Simulation summary

At the N12 level, Cd2HfTiO6 (R3) (+3% uniaxial strain along [0001], other dimensions held) shows an electron effective mass of 1.02 electron masses.
At the PET-OMat-S (machine-learned potential) level, tetragonal Ni₃PtFe₃Mn (P4̄m2, #115) shows an elastic constant C44 of 172.1 GPa, a Poisson's ratio (Hill average) of 0.275, a longitudinal speed of sound in a polycrystal of 5.935 km/s, a transverse speed of sound in a polycrystal of 3.305 km/s and an elastic Debye temperature of 490.1 K.